Computed values

Compound & Symmetry & Method & Result \\
\hline
Y4SbTe2S & P2/m, monoclinic & r2SCAN+rVV10 & mean Bader basin volume V_Bader of Y 16.8 Å3; mean Bader basin volume V_Bader of Sb 39.6 Å3; mean Bader basin volume V_Bader of Te 40.5 Å3; mean Bader basin volume V_Bader of S 29.3 Å3 \\
RbSbTeO6 & P312 & r²SCAN & mean Bader basin volume V_Bader of Rb 27.3 Å3; mean Bader basin volume V_Bader of Sb 9.3 Å3; mean Bader basin volume V_Bader of Te 8.8 Å3; mean Bader basin volume V_Bader of O 16.3 Å3 \\
SrV2O2F8 & C2/m, monoclinic & r2SCAN+rVV10 & mean Bader basin volume V_Bader of Sr 16.6 Å3; mean Bader basin volume V_Bader of V 6.5 Å3; mean Bader basin volume V_Bader of O 16.9 Å3; mean Bader basin volume V_Bader of F 14.6 Å3 \\
WFe4Pt5 & P4/mmm, tetragonal & r²SCAN & mean Bader basin volume V_Bader of W 13.2 Å3; mean Bader basin volume V_Bader of Fe 10.2 Å3; mean Bader basin volume V_Bader of Pt 17.6 Å3 \\
CaLaN4 & C2, monoclinic & r²SCAN & mean Bader basin volume V_Bader of Ca 12.2 Å3; mean Bader basin volume V_Bader of La 19.4 Å3; mean Bader basin volume V_Bader of N 13.0 Å3 \\
C12H8N4O14Pr2 & C2/c, monoclinic & r2SCAN+rVV10 & mean Bader basin volume V_Bader of Pr 16.7 Å3; mean Bader basin volume V_Bader of C 7.2 Å3; mean Bader basin volume V_Bader of O 16.6 Å3; mean Bader basin volume V_Bader of N 14.6 Å3; mean Bader basin volume V_Bader of H 3.0 Å3 \\
TiVMo14 & Cmmm & r²SCAN & mean Bader basin volume V_Bader of Ti 9.8 Å3; mean Bader basin volume V_Bader of V 11.2 Å3; mean Bader basin volume V_Bader of Mo 16.2 Å3 \\
Ca2InGa3Al4 & P-4m2, tetragonal & r²SCAN & mean Bader basin volume V_Bader of Ca 15.2 Å3; mean Bader basin volume V_Bader of In 29.6 Å3; mean Bader basin volume V_Bader of Ga 30.6 Å3; mean Bader basin volume V_Bader of Al 14.7 Å3 \\
MgTi2O4 & P1, triclinic & r2SCAN+U & mean Bader basin volume V_Bader of Mg 4.9 Å3; mean Bader basin volume V_Bader of Ti 8.5 Å3; mean Bader basin volume V_Bader of O 14.0 Å3 \\
HoNiSn & Pnma, orthorhombic & r²SCAN & mean Bader basin volume V_Bader of Ho 16.7 Å3; mean Bader basin volume V_Bader of Ni 18.1 Å3; mean Bader basin volume V_Bader of Sn 24.8 Å3 \\
RbAg4Br7 & Immm, orthorhombic & r2SCAN+rVV10 & mean Bader basin volume V_Bader of Rb 30.3 Å3; mean Bader basin volume V_Bader of Ag 17.9 Å3; mean Bader basin volume V_Bader of Br 32.3 Å3 \\
VMnIrZn & F-43m, cubic & r²SCAN & mean Bader basin volume V_Bader of V 10.1 Å3; mean Bader basin volume V_Bader of Mn 11.8 Å3; mean Bader basin volume V_Bader of Ir 21.2 Å3; mean Bader basin volume V_Bader of Zn 11.5 Å3 \\
HfZr3Sb4 & R3, rhombohedral & r²SCAN & mean Bader basin volume V_Bader of Hf 17.1 Å3; mean Bader basin volume V_Bader of Zr 16.6 Å3; mean Bader basin volume V_Bader of Sb 28.6 Å3 \\
MgHfAu2 & P4/mmm & r²SCAN & mean Bader basin volume V_Bader of Mg 5.8 Å3; mean Bader basin volume V_Bader of Hf 14.2 Å3; mean Bader basin volume V_Bader of Au 26.9 Å3 \\
La3PtCu & P-1 & r²SCAN & mean Bader basin volume V_Bader of La 28.8 Å3; mean Bader basin volume V_Bader of Pt 32.1 Å3; mean Bader basin volume V_Bader of Cu 26.8 Å3 \\
RbLiUBr5 & C2/c, monoclinic & r2SCAN+U & mean Bader basin volume V_Bader of Rb 30.9 Å3; mean Bader basin volume V_Bader of Li 4.0 Å3; mean Bader basin volume V_Bader of U 22.9 Å3; mean Bader basin volume V_Bader of Br 45.6 Å3 \\
TiNi3Pt4 & I4/mmm & r²SCAN & mean Bader basin volume V_Bader of Ti 8.5 Å3; mean Bader basin volume V_Bader of Ni 10.4 Å3; mean Bader basin volume V_Bader of Pt 17.1 Å3 \\
Sr2Ag17 & R-3m, rhombohedral & r²SCAN & mean Bader basin volume V_Bader of Sr 19.9 Å3; mean Bader basin volume V_Bader of Ag 20.0 Å3 \\
K2VBr5 & C2, monoclinic & r2SCAN+U+rVV10 & mean Bader basin volume V_Bader of K 23.0 Å3; mean Bader basin volume V_Bader of V 11.2 Å3; mean Bader basin volume V_Bader of Br 40.8 Å3 \\
La4Pt3Ga16 & P4/mmm, tetragonal & r²SCAN & mean Bader basin volume V_Bader of La 21.2 Å3; mean Bader basin volume V_Bader of Pt 24.0 Å3; mean Bader basin volume V_Bader of Ga 18.5 Å3 \\
Sr2NiZn7 & P-4m2, tetragonal & r²SCAN & mean Bader basin volume V_Bader of Sr 19.1 Å3; mean Bader basin volume V_Bader of Ni 18.4 Å3; mean Bader basin volume V_Bader of Zn 19.7 Å3 \\
C2H6OS & P21/c & r2SCAN+rVV10 & mean Bader basin volume V_Bader of C 11.3 Å3; mean Bader basin volume V_Bader of H 6.1 Å3; mean Bader basin volume V_Bader of O 17.6 Å3; mean Bader basin volume V_Bader of S 17.2 Å3 \\
Ti2CuB2 & Cmmm, orthorhombic & r²SCAN & mean Bader basin volume V_Bader of Ti 9.3 Å3; mean Bader basin volume V_Bader of Cu 15.7 Å3; mean Bader basin volume V_Bader of B 9.8 Å3 \\
Sc2CoNi3Si4 & P-4m2, tetragonal & r²SCAN & mean Bader basin volume V_Bader of Sc 10.7 Å3; mean Bader basin volume V_Bader of Co 13.7 Å3; mean Bader basin volume V_Bader of Ni 15.0 Å3; mean Bader basin volume V_Bader of Si 13.9 Å3 \\
Sn3SbSe2 & Pnma & r2SCAN+rVV10 & mean Bader basin volume V_Bader of Sn 24.8 Å3; mean Bader basin volume V_Bader of Sb 32.4 Å3; mean Bader basin volume V_Bader of Se 30.6 Å3 \\
AgTeO4 & P2/m, monoclinic & r2SCAN+rVV10 & mean Bader basin volume V_Bader of Ag 14.8 Å3; mean Bader basin volume V_Bader of Te 9.4 Å3; mean Bader basin volume V_Bader of O 13.6 Å3 \\
Mg2CuIn8 & P4/mmm, tetragonal & r²SCAN & mean Bader basin volume V_Bader of Mg 8.4 Å3; mean Bader basin volume V_Bader of Cu 16.5 Å3; mean Bader basin volume V_Bader of In 28.0 Å3 \\
YbAu3 & Pmmn, orthorhombic & r²SCAN & mean Bader basin volume V_Bader of Yb 14.1 Å3; mean Bader basin volume V_Bader of Au 21.5 Å3 \\
C7H4N4O3Zn & P2_1/c, monoclinic & r2SCAN+rVV10 & mean Bader basin volume V_Bader of Zn 11.3 Å3; mean Bader basin volume V_Bader of C 6.9 Å3; mean Bader basin volume V_Bader of O 16.5 Å3; mean Bader basin volume V_Bader of N 13.5 Å3; mean Bader basin volume V_Bader of H 5.6 Å3 \\
KTm2Cu3Se5 & Cmcm, orthorhombic & r²SCAN & mean Bader basin volume V_Bader of K 20.8 Å3; mean Bader basin volume V_Bader of Tm 14.7 Å3; mean Bader basin volume V_Bader of Cu 14.6 Å3; mean Bader basin volume V_Bader of Se 29.8 Å3 \\
CuMgPt2O6 & Cmmm, orthorhombic & r2SCAN+U & mean Bader basin volume V_Bader of Cu 11.1 Å3; mean Bader basin volume V_Bader of Mg 5.0 Å3; mean Bader basin volume V_Bader of Pt 13.0 Å3; mean Bader basin volume V_Bader of O 11.0 Å3 \\
Ti3Mn & Cmcm, orthorhombic & r²SCAN & mean Bader basin volume V_Bader of Ti 14.7 Å3; mean Bader basin volume V_Bader of Mn 21.7 Å3 \\